{"formula": "InAlSeS2", "sg": "Cc", "case": "wavelength: 193, thickness: 2000, diameter: 80, bias: 5, gap: HSE06, bands: semilocal", "xc": "AMSET (on r2SCAN's bands)", "electron mobility (μ_e) in the PD [cm² V⁻¹ s⁻¹]": 59.0, "mobility μ_p of holes in the photodiode material [cm² V⁻¹ s⁻¹]": 2.6}
{"formula": "Rb3BiO4", "sg": "R3c", "case": "wavelength: 295, thickness: 2000, diameter: 50, bias: 3, gap: HSE06, bands: semilocal", "xc": "AMSET (on r2SCAN's bands)", "electron mobility (μ_e) in the PD [cm² V⁻¹ s⁻¹]": 7.3, "mobility μ_p of holes in the photodiode material [cm² V⁻¹ s⁻¹]": 0.0}
{"formula": "Zn3MoN4 (zinc molybdenum nitride)", "sg": "Pmn21", "xc": "AMSET (on r2SCAN's bands)", "electron mobility (μ_e) in the PD [cm² V⁻¹ s⁻¹]": 18.9}
{"formula": "YInN2 (yttrium indium nitride)", "sg": "Pnma", "case": "wavelength: 248, thickness: 2000, diameter: 80, bias: 5, gap: HSE06, bands: semilocal, permittivity: 12.3", "xc": "AMSET (on r2SCAN's bands)", "remark": "with an input set by hand", "electron mobility (μ_e) in the PD [cm² V⁻¹ s⁻¹]": 279.1, "mobility μ_p of holes in the photodiode material [cm² V⁻¹ s⁻¹]": 38.8}
{"formula": "ilmenite-type zinc metastannate", "xc": "AMSET (on r2SCAN's bands)", "electron mobility (μ_e) in the PD [cm² V⁻¹ s⁻¹]": 232.7, "mobility μ_p of holes in the photodiode material [cm² V⁻¹ s⁻¹]": 4.4}
{"formula": "CdGa4Sb4Se", "sg": "R3m", "xc": "AMSET (on HSE06's bands)", "electron mobility (μ_e) in the PD [cm² V⁻¹ s⁻¹]": 7299.1, "mobility μ_p of holes in the photodiode material [cm² V⁻¹ s⁻¹]": 1046.8}
{"formula": "LaGaSe2 (lanthanum gallium selenide)", "sg": "Pm", "xc": "AMSET (on r2SCAN's bands)", "electron mobility (μ_e) in the PD [cm² V⁻¹ s⁻¹]": 51.0, "mobility μ_p of holes in the photodiode material [cm² V⁻¹ s⁻¹]": 81.7}
{"formula": "quartz-type BAsO4", "sg": "P3121", "xc": "AMSET (on r2SCAN's bands)", "electron mobility (μ_e) in the PD [cm² V⁻¹ s⁻¹]": 85.1, "mobility μ_p of holes in the photodiode material [cm² V⁻¹ s⁻¹]": 7.1}
{"formula": "Mg2ZnTe3", "sg": "Cc", "case": "wavelength: 355, thickness: 2000, diameter: 80, bias: 5, gap: HSE06, bands: semilocal, hole mobility: 270", "xc": "AMSET (on r2SCAN's bands)", "remark": "with an input set by hand", "electron mobility (μ_e) in the PD [cm² V⁻¹ s⁻¹]": 273.7}
{"formula": "ordered CdSe0.2S0.8", "sg": "Cmc21", "case": "wavelength: 850, thickness: 600, diameter: 5, bias: 1.2, gap: HSE06, bands: hse06", "xc": "AMSET (on HSE06's bands)", "electron mobility (μ_e) in the PD [cm² V⁻¹ s⁻¹]": 259.2, "mobility μ_p of holes in the photodiode material [cm² V⁻¹ s⁻¹]": 15.0}
{"formula": "pyrite-type tin dioxide", "sg": "Pa-3", "xc": "AMSET (on r2SCAN's bands)", "electron mobility (μ_e) in the PD [cm² V⁻¹ s⁻¹]": 186.0, "mobility μ_p of holes in the photodiode material [cm² V⁻¹ s⁻¹]": 4.0}
{"formula": "18R-tin diselenide", "xc": "AMSET (on r2SCAN's bands)", "electron mobility (μ_e) in the PD [cm² V⁻¹ s⁻¹]": 75.4, "mobility μ_p of holes in the photodiode material [cm² V⁻¹ s⁻¹]": 18.7}
{"formula": "tetragonal chalcocite (copper(I) sulfide)", "xc": "AMSET (on r2SCAN's bands)", "electron mobility (μ_e) in the PD [cm² V⁻¹ s⁻¹]": 604.1, "mobility μ_p of holes in the photodiode material [cm² V⁻¹ s⁻¹]": 26.8}
{"formula": "strontium thioaluminate", "sg": "Cccm", "xc": "AMSET (on r2SCAN's bands)", "electron mobility (μ_e) in the PD [cm² V⁻¹ s⁻¹]": 18.5, "mobility μ_p of holes in the photodiode material [cm² V⁻¹ s⁻¹]": 8.8}
{"formula": "hexagonal gallium telluride", "xc": "AMSET (on r2SCAN's bands)", "electron mobility (μ_e) in the PD [cm² V⁻¹ s⁻¹]": 323.7, "mobility μ_p of holes in the photodiode material [cm² V⁻¹ s⁻¹]": 266.4}
{"formula": "defect chalcopyrite HgIn2Te4", "case": "wavelength: 670, thickness: 2500, diameter: 30, bias: 5, gap: HSE06, bands: semilocal, hole mobility: 15, shift: 0.8", "xc": "AMSET (on r2SCAN's bands)", "remark": "with an input set by hand", "electron mobility (μ_e) in the PD [cm² V⁻¹ s⁻¹]": 588.5}
{"formula": "SrCu2O2", "sg": "I41/amd", "xc": "AMSET (on r2SCAN+U's bands)", "electron mobility (μ_e) in the PD [cm² V⁻¹ s⁻¹]": 9.4, "mobility μ_p of holes in the photodiode material [cm² V⁻¹ s⁻¹]": 3.8}
{"formula": "hexagonal InGaO3", "xc": "AMSET (on r2SCAN's bands)", "electron mobility (μ_e) in the PD [cm² V⁻¹ s⁻¹]": 350.9, "mobility μ_p of holes in the photodiode material [cm² V⁻¹ s⁻¹]": 8.0}
{"formula": "Ge4SiSe6", "sg": "Cc", "case": "wavelength: 430, thickness: 500, diameter: 20, bias: 1.2, gap: HSE06, bands: hse06", "xc": "AMSET (on HSE06's bands)", "electron mobility (μ_e) in the PD [cm² V⁻¹ s⁻¹]": 10.9, "mobility μ_p of holes in the photodiode material [cm² V⁻¹ s⁻¹]": 11.8}
{"formula": "perite (PbBiO2Cl)", "xc": "AMSET (on r2SCAN's bands)", "electron mobility (μ_e) in the PD [cm² V⁻¹ s⁻¹]": 31.8, "mobility μ_p of holes in the photodiode material [cm² V⁻¹ s⁻¹]": 3.2}
{"formula": "PbFCl-type neodymium oxychloride", "xc": "AMSET (on r2SCAN's bands)", "electron mobility (μ_e) in the PD [cm² V⁻¹ s⁻¹]": 26.3, "mobility μ_p of holes in the photodiode material [cm² V⁻¹ s⁻¹]": 1.9}
{"formula": "kesterite-type Cu2ZnSiTe4", "case": "wavelength: 630, thickness: 500, diameter: 5, bias: 0, gap: HSE06, bands: semilocal", "xc": "AMSET (on r2SCAN's bands)", "electron mobility (μ_e) in the PD [cm² V⁻¹ s⁻¹]": 509.8, "mobility μ_p of holes in the photodiode material [cm² V⁻¹ s⁻¹]": 298.0}
{"formula": "Bi3InSe6 (bismuth indium selenide)", "sg": "P21/m", "xc": "AMSET (on HSE06's bands)", "electron mobility (μ_e) in the PD [cm² V⁻¹ s⁻¹]": 44.8, "mobility μ_p of holes in the photodiode material [cm² V⁻¹ s⁻¹]": 21.6}
{"formula": "As2P3Se9", "sg": "P21/c", "xc": "AMSET (on r2SCAN's bands)", "electron mobility (μ_e) in the PD [cm² V⁻¹ s⁻¹]": 2.4, "mobility μ_p of holes in the photodiode material [cm² V⁻¹ s⁻¹]": 2.3}